Pt2HfAl in P63/mmc, No. 194
functional: r2SCAN meta-GGA
Drude plasma frequency: 4.25 eV
rms electron group velocity at E_F: 5.06 ×10⁵ m/s
interconnect figure of merit ρλ: 16.1 ×10⁻¹⁶ Ω m²
smallest principal plasma frequency: 2.73 eV
maximum plasma frequency: 4.84 eV
figure of merit ρλ along the optimal transport axis: 12.7 ×10⁻¹⁶ Ω m²